First-principles data

Formula	Symmetry	System	Functional	Remark	Result
α-cristobalite SiO₂(101) surface with 4.9 single silanol groups per nm²	-	band of the Si-O stretch of OH bonded to Si (mixed with the motion of the slab's own bonds; the lower in wavenumber of 2 such; one mode per cell) at the reacting site after the step O-H* + HfCl4 → O-HfCl3* + HCl, 1.6 nm² surface cell	r2SCAN+rVV10	not checked against measurements; the product may have lower forms	IR intensity per cell with the field normal to the surface 35 km/mol
rutile-structured TiO₂ with Ti-site Te substitution (2 in 8 f.u.)	-	monodomain at 0 K under constant strain, modeled by a single stress-free quasirandom cell in Cm, axes of the ideal rutile parent with a ≤ b	LDA	the same calculation in r2SCAN+rVV10 missed its lab check; the cell is polar, so this may be a frozen ferroelectric's response; undoped rutile TiO2 comes out much too soft	dielectric constant along b between fields of ±1 MV/cm 153; ΔPb at 1 MV/cm (stiffer polarity) 12.65 μC cm⁻²; energy-storage density W at E = 1 MV/cm (E ∥ b, stiffer polarity) 6.12 J/cm³; induced polarisation along the b axis at 1 MV/cm (softer polarity) 14.33 μC cm⁻²; Wst (1 MV/cm, E ∥ b, softer sense) 7.34 J/cm³
HfO₂ in the monoclinic P21/c phase with cation-site fractions of 6.25% Y and 6.25% Sc and a compensating O-site vacancy fraction of 3.12%	-	σ = 0, single SQS configuration, Hf₂₈Y₂Sc₂O₆₂	r2SCAN+rVV10	not checked against measurements	minimum pseudocubic lattice parameter 5.134 Å; median of the three pseudocubic lattice parameters 5.173 Å; max(apc, bpc, cpc) 5.286 Å
H_i in the interfacial region of SiO₂ on Si(110)	-	7.5 Å into the Si from interface 2, bonded to 2 Si at charge +1, bonded to 1 Si at charge -1, Fermi level at the VBM of Si, against H2 molecules	HISS	one site in one model; not checked against measurements	formation energy (q = +1) 0.70 eV; formation energy (q = 0) 1.94 eV; formation energy (q = -1) 2.83 eV
the gas-phase reaction Ga(NEtMe)3 → GaH(NEtMe)2 + MeN=CHMe	-	-	ωB97M(2)//PBE0-D3(BJ)	not checked against measurements	molar enthalpy of reaction, Δ_rH_m, at 298 K 88.7 kJ mol⁻¹
gaseous Bi(NH2)2	-	name: diamidobismuth	binary-encounter-Bethe (BEB) theory on Hartree-Fock orbitals with an ωB97M-V threshold	not checked against measurements	total electron-impact ionization cross section at 50 eV 9.79 Å²; total electron-impact ionization cross section at 70 eV 10.0 Å²; total electron-impact ionization cross section at 100 eV 9.52 Å²; total electron-impact ionization cross section at 200 eV 7.32 Å²; total electron-impact ionization cross section at 500 eV 4.20 Å²; total electron-impact ionization cross section at 1000 eV 2.52 Å²
Pd₅Sr	No. 191	single-crystalline, (0001) top surface, in-plane current with I ⟂ [112̄0], specularity parameter p = 0 at all surfaces	r2SCAN + a Boltzmann size-effect model	not checked against measurements; its bulk resistivity comes from a calculation that missed its lab check	ρ(295 K) of a square wire, w = h = 5 nm 42.7 μΩ-cm; ρ(295 K) of a square wire, w = h = 10 nm 32.3 μΩ-cm; ρ(295 K) of a square wire, w = h = 20 nm 27.0 μΩ-cm
gaseous SiH2(NMe3)	-	name: dihydrido(trimethylamine)silicon	ωB97X-D3(BJ)	-	vibrational zero-point energy 3.814 eV
gas-phase metathesis of SiH₃N(CH₃)₂ with Al(C₂H₅)₃ yielding SiH₂(CH₂CH₃)(N(CH₃)₂) and AlH(C₂H₅)₂	-	-	transition-state theory with Eckart tunneling on PBE0-D3(BJ)//ωB97X-D3(BJ)	not checked against measurements	log10 of the bimolecular rate constant in cm³/(molecule·s) at 100 °C (high-pressure limit) -21.5; log10 of the bimolecular rate constant in cm³/(molecule·s) at 200 °C (high-pressure limit) -20.5; log10 of the bimolecular rate constant in cm³/(molecule·s) at 300 °C (high-pressure limit) -19.8; log10 of the bimolecular rate constant in cm³/(molecule·s) at 400 °C (high-pressure limit) -19.3
Ga-Zn-O in the amorphous phase (Ga:Zn at. ratio 1:5)	-	O atom (bonded to 4 Zn; 3.55 Å from the defect) at interstitial H (charge +1; as a hydroxyl; nearest metals Zn at 2.4 Å, Zn at 2.6 Å, Zn at 2.6 Å, Zn at 3.0 Å and Ga at 3.0 Å)	r2SCAN	such values missed their lab check; a learned potential made the glass	electric quadrupole coupling constant C_Q of the O-17 nucleus 3.45 MHz; EFG asymmetry parameter η 0.75
the aqueous conversion of [SrF(OH)(H2O)6] (distorted dodecahedral, singlet) to [SrF(OH)(H2O)5] (capped trigonal prismatic, singlet)	-	balanced by liquid water	LC-ωPBE-D3(BJ)/SMD//B3LYP-D4 with no outer waters	not checked against measurements	standard-state Gibbs free energy change (25 °C) -0.3 kJ mol⁻¹
gaseous SnI4	-	name: tin tetraiodide	ωB97M-V//ωB97X-D3(BJ)	-	ΔE for cation relaxation from the neutral equilibrium structure -0.66 eV; anion relaxation energy (E_relaxed − E_neutral geometry) -0.92 eV